Simulation summary

According to optB88-vdW//r2SCAN+rVV10, the reaction O-[C3H9Si]* + HfCl4 → O-HfCl3* + [C3H9Si]Cl at a full inhibitor layer of (dimethylamino)trimethylsilane (bound by SiMe3(NMe2) + H* → SiC3H9* + C2H7N; 3.4 per nm²) on amorphous TiO2 film surface with an areal OH density of 4.1/nm² (1.46 nm² supercell) (remark: not checked against measurements; includes a rearrangement of the surface; one patch of a glass that a learned potential made) has a reaction energy from the separated reactants to the adsorbed products of -1.26 eV.
At the r2SCAN+rVV10//rev-vdW-DF2 level, RuH2_ads → RuH_ads + H_ads on aluminum-terminated RuAl(100) (remark: this method puts whole depositions too far uphill) shows a reaction energy with each species adsorbed separately of 1.01 eV.
According to RPBE//rev-vdW-DF2, the reaction SiH* → H* + Si* on Rh(111) (remark: not checked against measurements) has a reaction energy with each species adsorbed separately of -0.03 eV.
At the r2SCAN+rVV10 level, the reaction Si-Si + H2 → Si-H + H-Si of one molecule with one Si-Si bond in hydrogenated amorphous silicon-carbon alloy (a-SiC:H) with 42 at.% H (model composition Si40C44H60) (at one 2.29 Å bond picked for a low transition state, with the attacked Si bonded to 2 C and 2 Si, and the leaving Si to 1 H, 2 C and 1 Si at angles of 94°, 107° and 116° to the bond) (remark: this method missed its lab check on reaction energies; the glass is a bond-switching model; other bonds change too) shows a ΔrE relative to the infinitely separated molecule and glass, negative if exoergic of 0.05 eV.
According to rev-vdW-DF2, the H-transfer step from adsorbed SiH3F to the Mo(110) surface, SiH3F* → SiH2F* + H* (remark: not checked against measurements) has a reaction energy with each species adsorbed separately of -0.36 eV.
According to rev-vdW-DF2, the reaction Rh(acac)(CO)2* + H* → Rh(CO)2* + Hacac* on Al/Rh-terminated RhAl(110) (Hacac: acetylacetone (enol), acac: acetylacetonate) (remark: this method puts whole depositions too far uphill) has a reaction energy with each species adsorbed separately of -0.13 eV.
At the optB88-vdW//rev-vdW-DF2 level, the reaction CHCHC* → CHC* + CH* on Si/Ti-terminated C54-TiSi2(131) (axes a < b < c) (remark: not checked against measurements) shows a reaction energy with each species adsorbed separately of 0.17 eV.
According to r2SCAN+rVV10//rev-vdW-DF2, the reaction SiOC(CF3)(CHC(CF3)(O))* → hfac* + Si* on Ru(0001) (hfac: hexafluoroacetylacetonate) (remark: not checked against measurements) has a reaction energy with each species adsorbed separately of -0.05 eV.
At the optB88-vdW//r2SCAN+rVV10 level, the reaction TiI4 → TiI3* + I* on bare TiN(100) slab (1.16 nm² supercell) (remark: not checked against measurements) shows a reaction energy from the separated reactants to the adsorbed products of -3.34 eV.
According to HSE06-D3(BJ)//r2SCAN+rVV10, the reaction [C4H9O3P]H* + Ru(EtCp)2 → [C4H9O3P]Ru(EtCp)* + EtCpH (Ru(EtCp)2 = bis(ethylcyclopentadienyl)ruthenium) at a full inhibitor layer of butylphosphonic acid (bound by BuPO3H2 + OH* → PC4H10O3* + H2O; 4.7 per nm²), less one molecule per cell, on amorphous Ta2O5 film surface with an areal OH density of 4.7/nm² (1.27 nm² supercell) (remark: not checked against measurements; one patch of a glass that a learned potential made; the reference layer relaxed to a lower form; the slab has a lower form) has a reaction energy from the separated reactants to the adsorbed products of 0.59 eV.
According to HSE06-D3(BJ)//r2SCAN+rVV10, the reaction [C2H3O2]* + Hf(NMe2)4 → NMe2* + [C2H3O2]Hf(NMe2)3 (Hf(NMe2)4 = tetrakis(dimethylamido)hafnium) at a full inhibitor layer of acetic acid (bound by AcOH + NH2* → C2H3O2* + NH3; 4.3 per nm²), less one molecule per cell, on a-Si3N4 surface bearing 4.3 NH2 groups and 4.3 NH groups per nm² (1.16 nm² supercell) (remark: not checked against measurements; its edge-sharing tetrahedra may be unusually reactive; one patch of a glass that a learned potential made; the slab has a lower form) has a reaction energy from the separated reactants to the adsorbed products of -1.75 eV.
At the ωB97M-V//r2SCAN+rVV10 level, the reaction C2H2(g) → C2H2* (addition to dangling bonds; one C atom bonds to each site) at two neighbouring top atoms (bare Si and bare Si) on otherwise H-covered 4H-SiC(0001) (0.98 nm² cell) (remark: not checked against measurements; its electronic state is in doubt) shows a reaction energy relative to the separated reactants of -4.74 eV.
According to RPBE//rev-vdW-DF2, SiH3SiH2* → SiH3* + SiH2* on Co/Si-terminated CoSi2(110) (remark: not checked against measurements; a bond is so stretched that an adsorbate may be little more than its pieces) has a reaction energy with each species adsorbed separately of -0.06 eV.
According to RPBE//r2SCAN+rVV10, the reaction O-GaMe2* + O → O-GaMe(CH2)* + OH (hydrogen abstraction by a radical; following O-H* + GaMe3 → O-GaMe2* + CH4; the grafted Ga is bonded to one O and one OH of the surface) on α-cristobalite SiO2(101) with a single-silanol surface concentration of 4.9 × 10¹⁴ cm⁻² (1.63 nm² supercell) (remark: not checked against measurements) has a reaction energy after byproduct desorption, relative to the separated reactants of -0.18 eV, a ΔE (separated reactants → adsorbed products, before desorption) of -0.07 eV and an E_des of the gas-phase product of -0.11 eV.
According to rev-vdW-DF2, the reaction AlBrCl3* → AlBrCl2* + Cl* on Al/Sc-terminated Al3Sc(111) (remark: this method puts whole depositions too far uphill) has a reaction energy with each species adsorbed separately of -0.72 eV.
According to optB88-vdW//rev-vdW-DF2, decomposition of surface-bound Ir(CH3C(O)CC(CH3)O) to adsorbed Ir and adsorbed CH3C(O)CC(CH3)O on iridium (211) (remark: this method puts whole depositions too far uphill) has a reaction energy with each species adsorbed separately of -0.30 eV.
According to optB88-vdW//rev-vdW-DF2, the dissociation of adsorbed MoNI into adsorbed MoI and N on Mo/N-terminated β-Mo2N(001) (remark: this method puts whole depositions too far uphill) has a reaction energy with each species adsorbed separately of 0.50 eV.
At the RPBE//rev-vdW-DF2 level, the reaction Cu(P(CH3)3)(Cp)* + H* → Cu(P(CH3)3)* + CpH* on Al-terminated θ-CuAl2(001) (remark: this method puts whole depositions too far uphill) shows a reaction energy with each species adsorbed separately of -1.36 eV.
At the HSE06-D3(BJ)//r2SCAN+rVV10 level, the etch step (*Si)2SiBr2 → the surface without it + SiBr2(g) (SiBr2 leaving; once the site has reacted with 1 Br2) on Si(100)-(2×1), with one Br on each dimer atom (1.18 nm² cell) (remark: r2SCAN+rVV10 missed its lab check on desorption; includes the strain of a crowded layer; one ligand starts as a bridge to another atom) shows an energy change of reaction through to fully separated products of 1.16 eV.
According to r2SCAN+rVV10, the reaction Si-O + H2O → Si-OH + H-O of one molecule with one Si-O bond in ZrSiO4 in non-crystalline form (one representative site: d(Si–O) = 1.64 Å, attacked Si neighbors 4 O, leaving O neighbors 1 Si + 2 Zr, ∠Si–O–X = 113°, 132° from this bond) (remark: this method missed its lab check on reaction energies; a learned potential made the glass; other bonds change too; the search is unsure in glasses with a metal) has a ΔrE relative to the infinitely separated molecule and glass, negative if exoergic of 0.10 eV.
According to optB88-vdW//r2SCAN+rVV10, the reaction [C8H17S]* + HfCl4 → Cl* + [C8H17S]HfCl3 at a full inhibitor layer of 1-octanethiol (bound by OctSH → C8H17S* + ½ H2; 6.1 per nm²), less one molecule per cell, on pristine Cu(111) (1.48 nm² supercell) (remark: not checked against measurements; the separated products may be too high) has a net reaction energy with reactants and products at infinite separation of 1.62 eV.
According to r2SCAN+rVV10, the reaction Si-N + H2O → Si-OH + H-N of one molecule with one Si-N bond in Hf2Si2O5N2 in non-crystalline form (one typical site, r(Si–N) = 1.69 Å, CN of attacked Si = 2 O + 2 N, CN of leaving N = 3 Si, θ(Si–N–Si) = 120°, 151° from the reacting bond) (remark: this method missed its lab check on reaction energies; a learned potential made the glass; other bonds change too; the search is unsure in glasses with a metal; the attacked bond doesn't fully break) has a ΔrE relative to the infinitely separated molecule and glass, negative if exoergic of 0.79 eV.
According to RPBE//rev-vdW-DF2, the reaction Al(CH3)2* + WOCl4* → Al(CH3)2Cl* + WOCl3* on W(110) (remark: this method puts whole depositions too far uphill) has a reaction energy with each species adsorbed separately of -1.10 eV.
At the RPBE//rev-vdW-DF2 level, CH2C(ads) → CHC(ads) + H(ads) on IrAl(110) with mixed Al/Ir termination (remark: not checked against measurements) shows a reaction energy with each species adsorbed separately of 0.10 eV.
At the rev-vdW-DF2 level, the reaction AlH(N(CH3)3)* → Al(N(CH3)3)* + H* on Al-terminated γ-TiAl(110) (remark: this method puts whole depositions too far uphill) shows a reaction energy with each species adsorbed separately of -0.35 eV.
At the r2SCAN+rVV10//rev-vdW-DF2 level, the dissociation of SiH3N(C(CH3)(NCH3))(CH3)* into Me-amd* and SiH3* on Ru/Si-terminated RuSi(110) (CsCl structure) (Me-amd: N,N'-dimethylacetamidinate) (remark: not checked against measurements) shows a reaction energy with each species adsorbed separately of -0.20 eV.
At the rev-vdW-DF2 level, CH3NH2* → CH2NH2* + H* on the N-terminated ε-TaN(10-11) surface (remark: not checked against measurements) shows a reaction energy with each species adsorbed separately of -0.72 eV.
According to rev-vdW-DF2//r2SCAN+rVV10, the reaction [C4H11O3P]* + Ru(tmm)(CO)3 → [C4H11O3P]Ru(tmm)(CO)2* + CO (Ru(tmm)(CO)3 = tricarbonyl(trimethylenemethane)ruthenium) at a full inhibitor layer of butylphosphonic acid (bound by BuPO3H2 + OH* → PC4H10O3* + H2O; 4.5 per nm²) on hydroxylated monoclinic ZrO2(-111), with 4.5 bridging OH per nm² (1.33 nm² cell) (remark: not checked against measurements; the reference layer relaxed to a lower form; the separated products may be too high) has a net reaction energy with reactants and products at infinite separation of 2.18 eV.
At the optB88-vdW//r2SCAN+rVV10 level, the reaction Ru(EtCp)2 → Ru(EtCp)* + EtCp* (Ru(EtCp)2 = bis(ethylcyclopentadienyl)ruthenium) on bare amorphous Al2O3 (1.11 nm² cell) (remark: not checked against measurements; one patch of a glass that a learned potential made) shows a reaction energy from the separated reactants to the adsorbed products of -0.10 eV.
According to rev-vdW-DF2, the reaction SiI2CH2CHCH2* → SiICH2CHCH2* + I* on Ni/Si-terminated NiSi(111) (remark: not checked against measurements; the surface itself rearranges) has a reaction energy with each species adsorbed separately of -0.59 eV.
According to optB88-vdW//r2SCAN+rVV10, the reaction MoCl5 → MoCl4* + Cl* on bare amorphous HfO2 (1.19 nm² cell) (remark: not checked against measurements; one patch of a glass that a learned potential made) has an energy change from isolated reactants to adsorbed products, surface annealed of -3.52 eV.
According to RPBE//rev-vdW-DF2, the elementary step NbF5(ads) + H(ads) → NbF4(ads) + HF(ads) on the Si-terminated (10-12) surface of NbSi2 (remark: this method puts whole depositions too far uphill) has a reaction energy with each species adsorbed separately of 0.07 eV.